{"formula": "ordered Sr0.25Ca0.75Ag", "sg": "Pmm2", "case": "neutral Sr antisite on the Ca site (Sr_Ca) (site 3 of 3), 32-atom supercell, referenced to the pure elements", "xc": "PBEsol", "defect formation energy [eV]": 0.09}
{"formula": "Ga5BAs6", "sg": "Cm", "case": "neutral Li interstitial, 72-atom cell, from the pure elements", "xc": "AM05", "remark": "doubtful: it includes the strain energy of another functional's geometry", "defect formation energy [eV]": 0.24}
{"formula": "La2Ni3AuAs4", "sg": "P-4m2", "case": "neutral Ni antisite on the Au site (Ni_Au), 40-atom supercell, referenced to the pure elements", "xc": "OFR2", "remark": "doubtful: it includes the strain energy of another functional's geometry", "defect formation energy [eV]": -0.69}
{"formula": "ZrCu5Al7", "sg": "C2", "case": "neutral Al vacancy (V_Al) (next to 5 Al, 5 Cu and 2 Zr), 26-atom supercell, referenced to the pure elements", "xc": "MACE-MPA-0 (machine-learned potential)", "defect formation energy [eV]": 1.35}
{"formula": "La2Ir3NiP4", "sg": "P-4m2", "case": "neutral P antisite on the Ni site (P_Ni), 40-atom supercell, referenced to the pure elements", "xc": "r²SCAN", "defect formation energy [eV]": 0.36}
{"formula": "CoIn8", "sg": "P31m", "case": "neutral In vacancy (V_In) (next to 9 In), In-rich limit, 27-atom supercell", "xc": "SevenNet-l3i5 (machine-learned potential)", "defect formation energy [eV]": 0.58}
{"formula": "BeZnTe2", "sg": "Pmc21", "case": "neutral Kr in an interstitial position (Kr_i), 32-atom supercell, referenced to the pure elements", "xc": "PET-OMat-S (machine-learned potential)", "defect formation energy [eV]": 3.64}
{"formula": "Rb2ZnGe", "sg": "Cmcm", "case": "neutral Ge vacancy (V_Ge), 32-atom supercell, referenced to the pure elements", "xc": "PBEsol", "remark": "doubtful", "defect formation energy [eV]": 1.86}
{"formula": "RhAg2In", "sg": "P4/mmm", "case": "neutral Ag vacancy (V_Ag), 32-atom supercell, referenced to the pure elements", "xc": "r²SCAN", "defect formation energy [eV]": 0.72}
{"formula": "HfTi3Ge2Si6", "sg": "C2", "case": "neutral Ge vacancy (10-fold site), 36-atom cell, from the pure elements", "xc": "N12", "remark": "doubtful: it includes the strain energy of another functional's geometry", "defect formation energy [eV]": 3.04}
{"formula": "zircon-type ScAsO4", "sg": "I41/amd", "case": "neutral O vacancy, 36-atom cell, from the pure elements", "xc": "WC", "remark": "doubtful: it includes the strain energy of another functional's geometry", "defect formation energy [eV]": 2.06}
{"formula": "ScHfTaO6", "sg": "P42nm", "case": "neutral Ta vacancy (V_Ta), 36-atom supercell, referenced to the pure elements", "xc": "r²SCAN+D3(BJ)", "remark": "doubtful: it includes the strain energy of another functional's geometry", "defect formation energy [eV]": 19.20}
{"formula": "TiPt9Cu2", "sg": "P4/mmm", "case": "neutral Pt vacancy (site 4 of 4), 48-atom cell, from the pure elements", "xc": "MACE-MPA-0 (machine-learned potential)", "defect formation energy [eV]": 1.73}
{"formula": "Y2HfP3", "sg": "P-3m1", "case": "neutral Y vacancy (V_Y), 24-atom supercell, referenced to the pure elements", "xc": "HSE06", "remark": "doubtful: it includes the strain energy of another functional's geometry", "defect formation energy [eV]": 5.49}
{"formula": "Sr2Ir4InSb3", "sg": "P-4m2", "case": "neutral Ir vacancy (V_Ir) (site 3 of 3), 40-atom supercell, referenced to the pure elements", "xc": "LDA", "remark": "doubtful: it includes the strain energy of another functional's geometry", "defect formation energy [eV]": 0.18}
{"formula": "RbC2N2I3", "sg": "Pmmn", "case": "neutral N vacancy (V_N), 32-atom supercell, referenced to the pure elements", "xc": "mBEEF", "remark": "doubtful: it includes the strain energy of another functional's geometry", "defect formation energy [eV]": 3.90}